Within HSE06 hybrid DFT, ordered Cd0.4Zn0.6S0.8Se0.2 in Imm2, #44 is found to have a formation energy of -0.87 eV/atom.
Within r2SCAN meta-GGA, the (110) surface of MnP-type WP in Pnma (4.2 Å film) is found to have a surface energy per unit area of 2.13 J m⁻².
Within DFT (PBEsol), Ca2Pd4ZnGe3 in P-4m2 is found to have a density of states N(E) averaged over approximately EF ± 0.4 eV of 0.525 states/eV per atom.
A (110) slab of TiTaMoRh in F-43m, #216 (6.6 Å film) was studied in HSEsol+SOC (remark: doubtful: it includes the strain energy of another functional's geometry), where its surface energy per unit area equals 3.12 J m⁻².
Within PET-OMAD-S (machine-learned potential), the point defect In_Sn (site 1 of 2) in ordered Sn0.2Ge0.8 in Cm, #8 (1 in 6) is found to have a substitution energy of 0.26 eV.
A (11-20) slab of CoAuSn6 in R-3, #148 (12.6 Å film) was studied in HSE06 hybrid DFT, where its density of states N(E) averaged over approximately EF ± 0.2 eV equals 0.400 states/eV per atom.
Sb substituting for Se (4-fold site) in Np2Se5 in P42/nmc (5% Sb) was studied in DFT (PBEsol), where its a-axis lattice constant equals 5.417 Å, its c-axis length equals 10.35 Å, its ⟨dNN⟩ (dopant site, 4-fold coordination) equals 2.992 Å and its ΔV_atom/V_atom equals 1.127 %.
A (10-10) slab of ZrPd4Al3 in R-3m, #166 (5.0 Å film) was studied in r2SCAN meta-GGA (remark: doubtful: it includes the strain energy of another functional's geometry), where its surface energy per unit area equals 1.46 J m⁻².
Within r2SCAN meta-GGA, the point defect W_Zr in ZrAuIn in P6_3mc, #186 (1 in 12) is found to have an a-axis lattice constant of 4.609 Å, a c-axis length of 6.755 Å, a ⟨dNN⟩ (dopant site, 14-fold coordination) of 3.157 Å and a ΔV_atom/V_atom of -1.709 %.
Within r²SCAN+SOC, ordered Hf0.375Zr0.5Ti0.125N in P3m1, #156 is found to have a density of states N(E) averaged over approximately EF ± 0.4 eV of 0.265 states/eV per atom.
Within rMS-RPBEl, a (101) slab of Hf2PdH2 in I4/mmm, #139 (6.1 Å film) is found to have a density of states N(E) averaged over approximately EF ± 0.2 eV of 0.651 states/eV per atom.
A neutral Cs vacancy in Cs2Pt3Te4 in Fmmm (36-atom cell, from the pure elements) was studied in r2SCAN meta-GGA, where its ΔEf equals 2.55 eV.